First-principles data

Calculations on MFS-SiO$_2$ (375 K, 8 bar) (Cl2 alone) with r2SCAN-D4 yield a heat of adsorption Q$_{ads}$ of 34.3 kJ mol⁻¹.